Simulation summary

- antifluorite dilithium telluride, pressurized to 2 GPa: PBEsol lowest zone-centre optic mode frequency (negative when imaginary) 291.4 cm-1, average ε<sub>∞</sub> 5.176, long-wavelength index of refraction (isotropic average) 2.275, extraordinary minus ordinary refractive index 0.000
- Ge<sub>2</sub>SeTe (P4/mmm): PBEsol lowest zone-centre optic mode frequency (negative when imaginary) -97.55 cm-1
- ZnMgO<sub>2</sub> (P-4m2), strained +1.8% in shear between [100] and [001]: LDA lowest zone-centre optic mode frequency (negative when imaginary) 185.3 cm-1, average ε<sub>∞</sub> 3.709, long-wavelength index of refraction (isotropic average) 1.926
- BiSbTe<sub>3</sub>, sheet, isotropic in-plane strain of +4.5%: SevenNet-0 (machine-learned potential) lowest zone-centre optic mode frequency (negative when imaginary) 28.73 cm-1
- rhombohedral Bi (R-3m): PBEsol lowest zone-centre optic mode frequency (negative when imaginary) 66.80 cm-1
- Zr<sub>2</sub>Ba<sub>2</sub>SSe<sub>5</sub> (Amm2): SevenNet-l3i5 (machine-learned potential) lowest zone-centre optic mode frequency (negative when imaginary) -43.12 cm-1
- NiAs-type SnCu (P63/mmc), +1% uniaxial strain along [0001], other dimensions held: PBEsol lowest zone-centre optic mode frequency (negative when imaginary) 113.4 cm-1
- AgHTa<sub>2</sub>O<sub>6</sub> (R3): SevenNet-l3i5 (machine-learned potential) lowest zone-centre optic mode frequency (negative when imaginary) -1399 cm-1
- MoVTiSi<sub>6</sub> (P2): PET-MAD-S 1.6 (machine-learned potential) lowest zone-centre optic mode frequency (negative when imaginary) 184.8 cm-1
- ZnCdTe<sub>2</sub> (R3m), +2% (0001) biaxial strain: PET-OMat-S (machine-learned potential) lowest zone-centre optic mode frequency (negative when imaginary) 32.82 cm-1
- wurtzite ZnSe (P63mc), +2.4% biaxial strain in the (10-10) plane, other dimensions held: Stillinger-Weber (force field) lowest zone-centre optic mode frequency (negative when imaginary) 84.14 cm-1
- HgCd<sub>3</sub>Se<sub>4</sub> (P-43m): LDA lowest zone-centre optic mode frequency (negative when imaginary) 27.94 cm-1